Computed values

When bis(tert-butylimido)bis(dimethylamido)molybdenum adsorbed on amorphous TiO2 with 4.1 OH/nm² (1.46 nm² cell, gas at 10 Pa) is calculated with transition-state theory on ωB97M-V//r2SCAN+rVV10 (remark: not checked against measurements; one patch of a glass that a learned potential made), the log10 of the equilibrium site occupancy (fraction of sites) by the intact molecule at 250 °C, neglecting reactions is -2.9.
We ran r2SCAN+rVV10 on vacancy-compensated Sr-doped Pca2₁ ZrO2, Sr on 3.12% of cation sites and vacancies on 1.56% of O sites ((111) film at -1% biaxial strain, one quasi-random Zr31SrO63 cell, uniform polarization reversal through the tetragonal structure) and found that its cell volume per cation at the saddle point is 33.93 Å3 and its calculated band-gap energy (at the transition state) is 4.09 eV.
We ran r2SCAN+rVV10 with PBEsol's Born charges and ε∞ on a rutile cell of 8 TiO2 formula units in which 1 Al and 1 Ta occupy Ti sites (lowest arrangement found, (110) film clamped to the lattice of SnO2, space group Cm, the ideal rutile cell's axes a ≤ b, single domain at 0 K and fixed strain) (remark: this method missed its lab check; functionals give different space groups; for one orientation of the dopants; the cell is polar, so this may be a frozen ferroelectric's response; undoped rutile TiO2 comes out much too soft) and found that its avg. static dielectric constant κ is 83.6, its out-of-plane static κ is 76.9, its static dielectric constant along a is 80.9, its static permittivity εb is 80.9 and its total (ionic + electronic) dielectric constant in the c direction is 89.1.
When a free-standing (010) film of 6 cation layers cut from polar orthorhombic (Pca21) HfO2 (polar axis c, with 1 × (3 O replaced by 2 N) on each face per 26 Å² cell) is calculated with r2SCAN+rVV10 (remark: the same calculation in HSE06 missed its lab check; the k-mesh can miss a band edge), the ionization energy from the bulk VBM averaged over both surfaces is 7.56 eV.
We ran HSE06 on a Si dangling bond (backed by three Si, a centre of the Pb family) near the interface of SiO2/Si(111) interface (0.8 Å into the Si from interface 2) (remark: one site in one model; this method failed its lab check) and found that its defect level for the vertical transition from charge 0 to -1, measured from the silicon valence band edge is 1.34 eV, its E_relax after vertical transition (0 → -1) is 0.39 eV, its defect level for the vertical transition from charge -1 to 0, measured from the silicon valence band edge is 0.45 eV, its E_relax after vertical transition (-1 → 0) is 0.51 eV and its ΔQ between the relaxed geometries of charge states 0 and -1 is 3.1 amu^½ Å.
When gaseous Si(nPr)F3 (name: trifluoro(propyl)silane) is calculated with ωB97X-D3(BJ), the Hirshfeld charge on Si is 0.58 e, the Hirshfeld charge on the propyl ligand is 0.00 e and the q_Hirshfeld per F atom is -0.19 e.
We ran r2SCAN+rVV10 on one Co atom on free-standing graphene with a four-atom hole (one C and its three neighbours) (remark: not checked against measurements; the atom falls into the opening, which then holds it; a hop in from further out wasn't calculated; leaving the opening costs more) and found that its energy barrier for passing through the monolayer from the landing site is 0.00 eV.
We ran ωB97M-V//ωB97X-D3(BJ) on gaseous CH3CH2P(O)OH (remark: not checked against measurements) and found that its AEA is 1.88 eV.
When one H2 molecule in low-density amorphous SiO2 network (at one cell's bottleneck, in a ring of 10 Si and 10 O atoms, centred 2.84 Å from the nearest atom of the undisturbed glass, closest contact H to O 2.56 Å) is calculated with r2SCAN+rVV10 (remark: not checked against measurements; the glass is a bond-switching model; the top is approximate, as no saddle converged), the permeation activation energy EP (maximum along the most favorable pathway through the glass, measured from the free gas) is -0.05 eV, the migration barrier from the lowest-energy site to the highest saddle point on the most favorable path through the glass is 0.05 eV and the ΔZPE (permeation barrier) is 0.05 eV.
When V_Hf in HfSiO4 (hafnium silicate) (#141) (charge -1, spin 1/2, about C1 symmetry, nucleus: Hf with 8 O at 2.09 to 2.28 Å, 4.23 Å from the atom with the most spin) is calculated with HSE06 (remark: this charge is never the stable one; the isotropic part lacks core polarization), the ¹⁷⁷Hf HFC principal value Aii (lowest in magnitude) is -0.95 MHz, the principal component of A(¹⁷⁷Hf) with the second-largest magnitude is -1.29 MHz and the ¹⁷⁷Hf principal hyperfine coupling constant (largest in magnitude) is -1.38 MHz.
When a vacancy of Al in zinc-blende AlAs (F-43m) (charge -3, atom: Al with 4 As at 2.40 to 2.49 Å, 3.9 Å from the defect) is calculated with r2SCAN ΔSCF (remark: such values missed their lab check, which had only other elements), the EB(Al 2p) − EB(Al 2p, perfect crystal) is -1.07 eV, the Al 2p initial-state CLS vs. defect-free bulk is -1.05 eV and the screening contribution to the Al 2p binding-energy shift with respect to the pristine crystal is -0.02 eV.
We ran HSE06-D3//r2SCAN+rVV10 on hydrogen adatom on the clean NiO (100) surface (coverage 0.73 per nm²) (remark: not checked against measurements; no Hubbard U) and found that its E_ads (negative for stable adsorption) is -1.07 eV and its binding energy relative to ½ H2 (negative = more stable than ½ H2) is 1.19 eV.
When the step c-[C(CH2CH3)CH2CH2CH2CH](ad) → c-[C(CH2CH3)CH2CH2CHCH](ad) + H(ad) on the Si-terminated (011) facet of IrSi (b < a < c) is calculated with harmonic transition-state theory on rev-vdW-DF2 (remark: this method missed its lab check on barriers), the log₁₀ of the forward rate constant kf (s⁻¹) at 200 °C is 7.1, the log₁₀ of the forward rate constant kf (s⁻¹) at 300 °C is 8.2, the log₁₀ of the forward rate constant kf (s⁻¹) at 400 °C is 9.0, the log10 of the reverse reaction rate per site in s⁻¹ at unit coverages and 300 °C is 5.0 and the log10 of the reaction probability per incident gas molecule at 300 °C is -0.3.
When the gas-phase ion-pair formation e⁻ + SiCl2(thf) → SiCl2⁻ + THF⁺ + e⁻ (thf: tetrahydrofuran) is calculated with ωB97M-V//ωB97X-D3(BJ) (remark: not checked against measurements), the thermodynamic threshold energy at 0 K is 8.96 eV.
When gaseous HF is calculated with ωB97X-D3(BJ), the electric dipole magnitude is 1.90 D.
We ran HSE06 on r2SCAN geometries on an In atom (bonded to 5 O; 3.68 Å from the defect) at interstitial H (charge -1; as H on metal; nearest metals Ga at 1.9 Å, In at 2.0 Å, Zn at 2.5 Å, In at 3.0 Å and In at 3.1 Å) in a-InGaZnO (In:Ga:Zn = 2:1:1) (remark: such values missed their lab check, which had only other elements; a learned potential made the glass; usually not the lowest form at this charge) and found that its ¹¹⁵In NMR quadrupolar coupling parameter C_Q is -117 MHz.
We ran ωB97M-V/SMD//B3LYP-D4 with no outer waters on the aqueous half-reaction [MoO2(H2O)4]²⁺ + H⁺ + e⁻ ⇌ [MoO(OH)(H2O)4]²⁺ (remark: this method missed its lab check; the method's mean absolute error on like measurements is 0.49 V) and found that its E° vs SHE is 0.69 V.
We ran LDA + Kubo-Greenwood on PBEsol geometries on H atoms randomly occupying interstitial sites in AlIr (#221) (11.8 per 100 lattice sites, atoms at rest, averaged over directions) (remark: not checked against measurements; over 15% unsure, as the sampled cells differ; spin-orbit coupling, which is left out, would probably raise it; a cell changed shape, which a film might not allow; not fully relaxed) and found that its residual electrical resistivity is 43.5 μΩ cm and its ρ_res/c (c = defect concentration) is 3.7 μΩ cm per % of sites.
We ran ωB97X-D3(BJ) on gaseous YCl3(CO)⁻ (doublet, anion of: carbonyltrichloroyttrium) and found that its maximum Hirshfeld atomic spin population for Cl is 0.02 and its Hirshfeld spin population on the carbonyl ligand is 0.69.
We ran r2SCAN on B-substituted InGaZnO4 (R3m, 25% of the Ga sublattice, 3.1×10²¹ cm⁻³) (crystal with Ga and Zn in separate layers, periodic array of neutral dopants, at the undoped r2SCAN lattice, site symmetry 3m, no spin-orbit coupling) (remark: not checked against measurements) and found that its CBM energy of the doped crystal relative to the pristine CBM, after alignment at the host cores is -0.069 eV, its Bloch character retained by the conduction band edge is 81 % and its B character of the CBM is 2.5 %.
We ran optB88-vdW//rev-vdW-DF2 on Al(CH3)F2 on Al-terminated γ-TiAl(110) (remark: the same calculation in rev-vdW-DF2 missed its lab check) and found that its adsorption energy (negative values indicate binding) is -1.92 eV and its formation energy relative to Al(s), CH4(g), HF(g) and H2(g) is -4.26 eV.
When the Li_Zn–H_i center in InGaZnO4 (IGZO) (#10) (Ga and Zn ordered in rows, charge 0, C1 symmetry, local vibrational mode: the 3rd highest of 3, a bend or wag of H across its bond to O) is calculated with r2SCAN, the kinetic energy distribution (KED) fraction for the H atom in the defect is 0.93 and the modal KE fraction (O neighbour, 1.00 Å from defect H) is 0.05.
We ran ωB97M-V//ωB97X-D3(BJ) on the gas-phase dissociative electron attachment e⁻ + SnCl3(NEt2) → SnCl3 + NEt2⁻ (remark: not checked against measurements) and found that its thermodynamic threshold energy at 0 K is 1.87 eV.
We ran ωB97M(2)//PBE0-D3(BJ) on the gas-phase reaction RhF6 → RhF5 + F (remark: not checked against measurements) and found that its reaction enthalpy ΔrH at T = 298 K is 195.1 kJ/mol.
When a single N-for-Ni substitution 0.7 Å under the terminating Si plane of NiSi2(111) (N relaxes off the site) is calculated with RPBE on rescaled rev-vdW-DF2 geometries (remark: the same calculation in rev-vdW-DF2 missed its lab check on pure metals), the N_Ni defect formation energy with chemical potentials from gas-phase NH3 minus 3/2 H2 for N and the ferromagnetic elemental solid for Ni is 2.95 eV.
We ran r2SCAN+rVV10 on a Pca2_1 ZrO2 (101) slab in vacuum (4 cation layers) (polar axis c, bare) (remark: not checked against measurements) and found that its energy of the parent bulk crystal relative to the bulk monoclinic (P21/c) phase is 34.8 meV per cation and its vacuum level difference between the polar faces (positive minus negative) is -0.98 eV.
We ran ωB97M-V/C-PCM//B3LYP-D4 on the cleavage of the Si–C bond in Si(OH)3-CH2SiH3 (model cluster for SiC or SiCO) by aqueous OH⁻ (4 further explicit waters, etchant at 1 mol/L, associative path) (remark: this method missed its lab check) and found that its free energy of the pre-reaction complex with respect to the isolated reactants at 25 °C is -15.0 kJ/mol, its Gibbs energy of activation for TS1 measured from the separated reactants (Si-O formation and H transfer, 25 °C) is 47.0 kJ/mol, its Gibbs energy of the addition intermediate at 25 °C measured from the isolated reactants is 27.5 kJ/mol, its ΔG‡(TS2) with respect to the separated reactants for Si–C scission with H transfer at 25 °C is 85.8 kJ/mol and its relative Gibbs energy of the post-reaction complex (25 °C, separated reactants as zero) is -85.3 kJ/mol.
When the O atom (of those within 4 Å) whose 1s level changes most at an O vacancy (charge 0) in amorphous oxide of In and Zn in the atomic ratio 1:3 is calculated with r2SCAN with a full core hole (remark: such values missed their lab check; a learned potential made the glass; most sites may ionize in a larger cell; some sites aren't minima in HSE06; some sites include a lasting rearrangement of the glass), the shift in the O K-edge absorption threshold from that of the same atom with no defect, average of the 3 sites with bonds to 3 indium and 1 zinc atoms is -0.47 eV, the shift in the O K-edge absorption threshold from that of the same atom with no defect, average of the 8 sites with bonds to 1 indium and 3 zinc atoms is -0.31 eV, the shift of the onset of the O K-edge absorption (relative to the same atom without the defect, mean over the 3 sites where it's bonded to 4 Zn) is -0.11 eV, the change in centroid energy of an atom's O K-edge absorption on introducing the defect, average of 16 sites is -0.02 eV, the O K-edge XAS center-of-mass shift relative to the same atom with no defect (bottom of the range over 16 sites) is -0.34 eV and the O K-edge XAS center-of-mass shift relative to the same atom with no defect (top of the range over 16 sites) is 0.13 eV.
We ran RPBE on rescaled rev-vdW-DF2 geometries on Si in place of one Ti atom 0.2 Å below the Si/Ti-terminated Ti5Si3(0001) surface (remark: the same calculation in rev-vdW-DF2 missed its lab check on pure metals; a whole plane shifted sideways, so it may depend on the slab's size) and found that its substitution energy of Si for Ti relative to bulk Si and bulk Ti is 0.50 eV and its ΔE_seg (this site minus the equivalent site at 5.1 Å depth) is -1.77 eV.
When the Co + Cl⁻ dissociation channel of gas-phase CoCl⁻ is calculated with ωB97M-V//ωB97X-D3(BJ) (remark: not checked against measurements; the double hybrid and the other functionals disagree), the ΔE_diss(0 K) is 1.93 eV.
When an O atom (bonded to C, and to Si of the surface; O-C 1.27 Å, O-surface Si 1.78 Å) of intact adsorbed W(CO)6 on clean NiSi(010) slab (Miller indices referred to the Pnma cell with b shortest) (coverage 0.89 per nm²) is calculated with r2SCAN+rVV10 (remark: the thin slab distorts; the surface is metastable, as it has a lower form; a bond of the surface opens), the height z (z = 0 at the top heavy atom of the adsorbate-free surface) is 1.5 angstrom.
We ran r2SCAN on Co_Ta in Ta (tantalum) (#136) (the lowest of the inequivalent sites) (remark: not checked against measurements) and found that its solution energy of Co relative to bulk Co is -0.06 eV.